First-principles data

rearranged form of amorphous HfO2 with F, recoil ejection of HfF from the surface, kick along the outward normal to the group HfF as a whole, which has 2 Hf-O and 3 Hf-F bonds to the surface and whose Hf lies 1.90 Å below the highest atom, 1.19 nm² cell at 0 K by DFT-r2SCAN (remark: not checked against measurements; a learned potential made the glass) -> unrelaxed binding energy of HfF (cost of removal as a neutral unit, all atoms fixed) 20.04 eV
non-crystalline Al2O3 carrying 7.2 OH per nm² of surface, O atom (in a molecule with no bond to the surface; bonded to C; one of 6 alike) of intact adsorbed W(CO)6, coverage 0.90 per nm² by r2SCAN+rVV10 (remark: one small patch, and a learned potential made the glass; the surface is metastable, as it has a lower form; a bond of the surface opens) -> length of the O–C bond 1.14 Å, vertical distance above the highest heavy atom of the adsorbate-free surface 1.6 Å